First-principles data

r2SCAN+rVV10 gives copper chloride (CuCl2) [#29] a magnetization M of 0.00 μB/atom.